DFT results

When the (100) marcasite-type NiAs₂ surface (slab thickness = 7.0 Å) is calculated with r²SCAN, the density of states within about 0.2 eV of the Fermi level is 0.461 states/eV per atom.
We ran r²SCAN+rVV10 on a (001)-oriented film of FeSi (~9 Å thick, outermost Fe replaced by Ru) and found that its density of states within about 0.2 eV of the Fermi level is 0.624 states/eV per atom, its spin polarisation near the Fermi level is -51.35 % and its largest spin moment on one atom is 1.623 μB.
When the (11-20) surface of GaAlPSb (R3m) (6.1 Å film) is calculated with GGA-PBE, the density of states within about 0.2 eV of the Fermi level is 0.232 states/eV per atom.
When the (111) face-centered cubic Au surface (slab thickness = 7.1 Å) is calculated with revPBE (remark: doubtful), the density of states within about 0.2 eV of the Fermi level is 0.310 states/eV per atom.
We ran GGA-PBEsol on the (112̄0) Nb₃TaC₄ surface (R3̄m) (slab thickness = 7.9 Å) and found that its density of states within about 0.2 eV of the Fermi level is 0.523 states/eV per atom.
When L11 CuNi is calculated with RPBE (remark: doubtful), the density of states within about 0.2 eV of the Fermi level is 0.838 states/eV per atom, the spin polarisation near the Fermi level is -29.54 % and the largest spin moment on one atom is 0.212 μB.
We ran GGA-PBE on the (100) alpha-MoGe₂ surface (slab thickness = 6.3 Å) and found that its density of states within about 0.2 eV of the Fermi level is 0.623 states/eV per atom.
When a (100)-oriented film of FeMnB₂ (roughly 7 angstroms thick, using the ordered phase's crystallographic axes) is calculated with r²SCAN, the density of states within about 0.2 eV of the Fermi level is 0.511 states/eV per atom, the spin polarisation near the Fermi level is -23.13 % and the largest spin moment on one atom is 2.900 μB.
When the (010) WNb surface (Cmmm) (slab thickness = 4.5 Å) is calculated with r²SCAN, the density of states within about 0.2 eV of the Fermi level is 1.090 states/eV per atom.
When the (010) CdAg₂ surface (Immm) (slab thickness = 8.3 Å) is calculated with vdW-DF-cx, the density of states within about 0.2 eV of the Fermi level is 0.359 states/eV per atom.
When the (001) surface of Mg2Cd (Cmcm) (10.1 Å film) is calculated with GGA-PBE, the density of states within about 0.2 eV of the Fermi level is 0.438 states/eV per atom.
When the (11-20) surface of TaN (P-6m2) (5.8 Å film) is calculated with r²SCAN, the density of states within about 0.2 eV of the Fermi level is 0.541 states/eV per atom.
When the (001) WC surface (Cmcm) (slab thickness = 8.9 Å) is calculated with GGA-PBEsol, the density of states within about 0.2 eV of the Fermi level is 0.552 states/eV per atom.
We ran GGA-PBEsol on the (100) surface of SrCu2Ge2 (I4/mmm) (8.4 Å film) (remark: doubtful) and found that its density of states within about 0.2 eV of the Fermi level is 0.422 states/eV per atom.
We ran r²SCAN+SOC on the (001) orthorhombic RhGe surface (slab thickness = 12.9 Å) and found that its density of states within about 0.2 eV of the Fermi level is 0.424 states/eV per atom.
When a (311) film of AuGe2 (about 8 Å thick, with In for the outermost Ge) is calculated with GGA-PBE (remark: doubtful), the density of states within about 0.2 eV of the Fermi level is 0.381 states/eV per atom.
When the (010) CrTaHfN₃ surface (Imm2) (slab thickness = 8.7 Å) is calculated with GGA-PBEsol, the density of states within about 0.2 eV of the Fermi level is 0.294 states/eV per atom, the spin polarisation near the Fermi level is -33.00 % and the largest spin moment on one atom is 2.285 μB.
When a 2D form of HfSeTe (P3m1) (layer count 1) is calculated with optB88-vdW, the density of states within about 0.2 eV of the Fermi level is 0.158 states/eV per atom.
We ran GGA-PBEsol on a (111) film of CeAl3 (about 10 Å thick) and found that its density of states within about 0.2 eV of the Fermi level is 1.661 states/eV per atom.
We ran r²SCAN+rVV10 on a (100) film of GeTe (about 12 Å thick, with Cd for the outermost Ge) and found that its density of states within about 0.2 eV of the Fermi level is 0.251 states/eV per atom.
We ran r²SCAN on the (100) PdPt₅Si₃ surface (C2) (slab thickness = 12.3 Å) and found that its density of states within about 0.2 eV of the Fermi level is 0.333 states/eV per atom.
When the (110) surface of MoNiSi (F-43m) (4.0 Å film) is calculated with r²SCAN (remark: doubtful), the density of states within about 0.2 eV of the Fermi level is 0.559 states/eV per atom.
When the (010) NbTaTiC₃ surface (Imm2) (slab thickness = 4.4 Å) is calculated with rev-vdW-DF2, the density of states within about 0.2 eV of the Fermi level is 0.456 states/eV per atom.
When a (100)-oriented film of Al₃Ta (~8 Å thick, outermost Al replaced by Ga) is calculated with GGA-PBE, the density of states within about 0.2 eV of the Fermi level is 0.579 states/eV per atom.
When Au2Mn (I4/mmm) is measured, the ordered moment is 3.04 μB (tetragonal, for Mn, 290 K). We ran GGA-PBEsol on Au₂Mn (I4/mmm) and found that its density of states within about 0.2 eV of the Fermi level is 0.312 states/eV per atom, its mean Fermi velocity is 8.156 10⁵ m/s, its spin polarisation near the Fermi level is 0.45 % and its largest spin moment on one atom is 3.713 μB.
When the (010) W₂GeSi₃ surface (Cmmm) (slab thickness = 7.9 Å) is calculated with GGA-PBE, the density of states within about 0.2 eV of the Fermi level is 0.555 states/eV per atom.
We ran PBE+D2 on 4H hexagonal Ag and found that its density of states within about 0.2 eV of the Fermi level is 0.272 states/eV per atom and its mean Fermi velocity is 13.59 10⁵ m/s.
We ran GGA-PBE on the (001) WGeSi surface (C2/m) (slab thickness = 12.2 Å) and found that its density of states within about 0.2 eV of the Fermi level is 0.437 states/eV per atom.
We ran r²SCAN on GaAu (Pnma) and found that its density of states within about 0.2 eV of the Fermi level is 0.223 states/eV per atom.
We ran BLYP on the (010) NiSi surface (Pmmn) (slab thickness = 11.4 Å) and found that its density of states within about 0.2 eV of the Fermi level is 0.405 states/eV per atom.
When the (001) surface of CoNi (Fd-3m) (6.9 Å film) is calculated with GGA-PBEsol, the density of states within about 0.2 eV of the Fermi level is 1.280 states/eV per atom, the spin polarisation near the Fermi level is -71.63 % and the largest spin moment on one atom is 1.901 μB.
When the (110) WNi surface (P4/mmm) (slab thickness = 9.4 Å) is calculated with r²SCAN, the density of states within about 0.2 eV of the Fermi level is 0.817 states/eV per atom.